Simulation summary

Zn2TeS (Cm) by r²SCAN (remark: signs depend on the cell's orientation) -> piezoelectric coefficient d11 -0.1 pC/N, piezoelectric coefficient d12 0.1 pC/N, piezoelectric coefficient d13 0.3 pC/N, piezoelectric coefficient d15 0.0 pC/N, piezoelectric coefficient d24 0.9 pC/N, piezoelectric coefficient d26 0.4 pC/N
rhombohedral Mg2AlSbO6 (R3) by r²SCAN (remark: signs depend on the cell's orientation) -> piezoelectric coefficient d11 -0.2 pC/N, piezoelectric coefficient d14 0.4 pC/N, piezoelectric coefficient d15 2.4 pC/N, piezoelectric coefficient d22 0.6 pC/N, piezoelectric coefficient d31 -0.8 pC/N, piezoelectric coefficient d33 2.5 pC/N
Au2O3 (Fdd2) by r²SCAN (remark: signs depend on the cell's orientation) -> piezoelectric coefficient d15 8.1 pC/N, piezoelectric coefficient d24 -1.9 pC/N, piezoelectric coefficient d31 2.5 pC/N, piezoelectric coefficient d32 0.6 pC/N, piezoelectric coefficient d33 -1.7 pC/N
monoclinic SrCuCoF6 (C2) by r2SCAN+U and HSE06 (remark: signs depend on the cell's orientation) -> piezoelectric coefficient d14 -2.0 pC/N, piezoelectric coefficient d16 -14.3 pC/N, piezoelectric coefficient d21 1.8 pC/N, piezoelectric coefficient d22 -5.7 pC/N, piezoelectric coefficient d23 1.7 pC/N, piezoelectric coefficient d25 -3.9 pC/N
BaSr2Mn2Si4O14 (C2) by r2SCAN+U and HSE06 (remark: signs depend on the cell's orientation) -> piezoelectric coefficient d14 -2.2 pC/N, piezoelectric coefficient d16 22.9 pC/N, piezoelectric coefficient d21 2.4 pC/N, piezoelectric coefficient d22 -1.6 pC/N, piezoelectric coefficient d23 0.4 pC/N, piezoelectric coefficient d25 -1.6 pC/N
C14H20Cl2N2Na2O7S2 (C2) by r2SCAN+rVV10 and r2SCAN (remark: signs depend on the cell's orientation) -> piezoelectric coefficient d14 0.1 pC/N, piezoelectric coefficient d16 2.3 pC/N, piezoelectric coefficient d21 3.8 pC/N, piezoelectric coefficient d22 -0.4 pC/N, piezoelectric coefficient d23 -3.7 pC/N, piezoelectric coefficient d25 -0.7 pC/N
orthorhombic SrTeSe2 (Pmn21) by r2SCAN+rVV10 and r2SCAN (remark: signs depend on the cell's orientation) -> piezoelectric coefficient d15 -21.7 pC/N, piezoelectric coefficient d24 11.7 pC/N, piezoelectric coefficient d31 -34.0 pC/N, piezoelectric coefficient d32 0.6 pC/N, piezoelectric coefficient d33 12.0 pC/N
tetragonal BaSr3Bi2O (I4mm) by r2SCAN+rVV10 and r2SCAN (remark: signs depend on the cell's orientation) -> piezoelectric coefficient d15 4.7 pC/N, piezoelectric coefficient d31 5.4 pC/N, piezoelectric coefficient d33 -22.6 pC/N
trigonal RbLiCrO4 (P31c) by r²SCAN (remark: signs depend on the cell's orientation) -> piezoelectric coefficient d11 5.6 pC/N, piezoelectric coefficient d15 2.1 pC/N, piezoelectric coefficient d31 4.5 pC/N, piezoelectric coefficient d33 -6.4 pC/N
Bi(HSeO3)(SeO3) (Cc) by r2SCAN+rVV10 and r2SCAN (remark: signs depend on the cell's orientation) -> piezoelectric coefficient d31 4.6 pC/N, piezoelectric coefficient d32 -0.3 pC/N, piezoelectric coefficient d33 4.0 pC/N, piezoelectric coefficient d35 7.7 pC/N
monoclinic ZnBe2Se3 (Cc) by r²SCAN (remark: signs depend on the cell's orientation) -> piezoelectric coefficient d11 -1.0 pC/N, piezoelectric coefficient d12 0.9 pC/N, piezoelectric coefficient d13 0.0 pC/N, piezoelectric coefficient d15 -1.4 pC/N, piezoelectric coefficient d24 -1.3 pC/N, piezoelectric coefficient d26 1.8 pC/N
hexagonal Cu6GeWS8 (P63mc) by r²SCAN (remark: signs depend on the cell's orientation) -> piezoelectric coefficient d15 0.1 pC/N, piezoelectric coefficient d31 -0.1 pC/N, piezoelectric coefficient d33 0.1 pC/N
tetragonal Zn5In2S8 (I-4m2) by r²SCAN (remark: signs depend on the cell's orientation) -> piezoelectric coefficient d15 3.3 pC/N, piezoelectric coefficient d31 1.7 pC/N
InGa7N8 (Cm) by r²SCAN (remark: signs depend on the cell's orientation) -> piezoelectric coefficient d31 0.0 pC/N, piezoelectric coefficient d32 0.8 pC/N, piezoelectric coefficient d33 -0.7 pC/N, piezoelectric coefficient d35 -3.5 pC/N
monoclinic Sr6AlMo3O14 (C2) by r2SCAN+U and HSE06 (remark: signs depend on the cell's orientation) -> piezoelectric coefficient d34 -0.1 pC/N, piezoelectric coefficient d36 2.4 pC/N
AlVMoO6 (P42nm) by r2SCAN+U and HSE06 (remark: signs depend on the cell's orientation) -> piezoelectric coefficient d15 0.3 pC/N, piezoelectric coefficient d31 -0.1 pC/N, piezoelectric coefficient d33 2.0 pC/N
YBi2MnO6 (P1) by r2SCAN+U and HSE06 (remark: signs depend on the cell's orientation) -> piezoelectric coefficient d11 1.2 pC/N, piezoelectric coefficient d12 -28.9 pC/N, piezoelectric coefficient d13 3.9 pC/N, piezoelectric coefficient d14 0.2 pC/N, piezoelectric coefficient d15 -22.0 pC/N, piezoelectric coefficient d16 24.5 pC/N
MgZrPt2Sb2 (I-42d) by r²SCAN (remark: signs depend on the cell's orientation) -> piezoelectric coefficient d14 2.9 pC/N, piezoelectric coefficient d36 4.7 pC/N
BaSeS2 (P-421m) by r2SCAN+rVV10 and r2SCAN (remark: signs depend on the cell's orientation) -> piezoelectric coefficient d14 -4.4 pC/N, piezoelectric coefficient d36 -7.5 pC/N
monoclinic BiS2 (P21) by r2SCAN+rVV10 and r2SCAN (remark: signs depend on the cell's orientation) -> piezoelectric coefficient d14 -0.2 pC/N, piezoelectric coefficient d16 1.1 pC/N, piezoelectric coefficient d21 -2.4 pC/N, piezoelectric coefficient d22 -5.7 pC/N, piezoelectric coefficient d23 3.1 pC/N, piezoelectric coefficient d25 0.1 pC/N
orthorhombic AgAlTe2 (Pmn21) by r2SCAN+rVV10 and r2SCAN (remark: signs depend on the cell's orientation) -> piezoelectric coefficient d15 5.6 pC/N, piezoelectric coefficient d24 5.7 pC/N, piezoelectric coefficient d31 0.2 pC/N, piezoelectric coefficient d32 0.9 pC/N, piezoelectric coefficient d33 -0.3 pC/N
chalcopyrite MgGeSb2 by r2SCAN+rVV10 and r2SCAN (remark: signs depend on the cell's orientation) -> piezoelectric coefficient d14 1.7 pC/N, piezoelectric coefficient d36 -0.9 pC/N
cubic BaSrAuP (F-43m) by r2SCAN+rVV10 and r2SCAN (remark: signs depend on the cell's orientation) -> piezoelectric coefficient d14 -9.3 pC/N
BaCuAs (P-6m2) by r2SCAN+rVV10 and r2SCAN (remark: signs depend on the cell's orientation) -> piezoelectric coefficient d22 -3.4 pC/N
monoclinic AgZnGaS3 (Cm) by r²SCAN (remark: signs depend on the cell's orientation) -> piezoelectric coefficient d31 0.6 pC/N, piezoelectric coefficient d32 -1.0 pC/N, piezoelectric coefficient d33 0.6 pC/N, piezoelectric coefficient d35 4.4 pC/N
TeF4 (P212121) by r2SCAN+rVV10 and r2SCAN (remark: signs depend on the cell's orientation) -> piezoelectric coefficient d14 1.0 pC/N, piezoelectric coefficient d25 33.2 pC/N, piezoelectric coefficient d36 7.5 pC/N
tetragonal CuGa5S8 (P-42m) by r²SCAN (remark: signs depend on the cell's orientation) -> piezoelectric coefficient d14 -3.0 pC/N, piezoelectric coefficient d36 -1.0 pC/N
tetragonal Y2Cu2O2SeS (P4mm) by r²SCAN (remark: signs depend on the cell's orientation) -> piezoelectric coefficient d15 14.1 pC/N, piezoelectric coefficient d31 0.2 pC/N, piezoelectric coefficient d33 1.5 pC/N
monoclinic Ba2GeSi3O10 (P21) by r²SCAN (remark: signs depend on the cell's orientation) -> piezoelectric coefficient d34 -0.2 pC/N, piezoelectric coefficient d36 0.0 pC/N
tetragonal CrGeNbO6 (P42nm) by r2SCAN+U and HSE06 (remark: signs depend on the cell's orientation) -> piezoelectric coefficient d15 8.6 pC/N, piezoelectric coefficient d31 1.4 pC/N, piezoelectric coefficient d33 -0.8 pC/N
HfZr3O8 (P1) by r²SCAN (remark: signs depend on the cell's orientation) -> piezoelectric coefficient d11 -0.2 pC/N, piezoelectric coefficient d12 -0.2 pC/N, piezoelectric coefficient d13 0.3 pC/N, piezoelectric coefficient d14 0.1 pC/N, piezoelectric coefficient d15 -0.1 pC/N, piezoelectric coefficient d16 -8.0 pC/N
orthorhombic La2CuSbS5 (Ima2) by r²SCAN (remark: signs depend on the cell's orientation) -> piezoelectric coefficient d15 27.0 pC/N, piezoelectric coefficient d24 24.3 pC/N, piezoelectric coefficient d31 -8.4 pC/N, piezoelectric coefficient d32 2.3 pC/N, piezoelectric coefficient d33 21.4 pC/N